First-principles data

Formula & Symmetry & Case & Method & Mean electron effective mass [electron masses] \\
\hline
K2Cd2STeSe & Cm & +1.5% biaxial strain in the (001) plane & GGA-PBEsol & 0.19 \\
C$_{10}$H$_{4}$F$_{2}$O$_{2}$S & Pnma, No. 62 & - & HSE06+D3 & 2.61 \\
cubic YKRb$_{2}$F$_{6}$ & - & - & TPSS & 0.55 \\
Cd5Se4Te & R3m & - & r²SCAN & 0.08 \\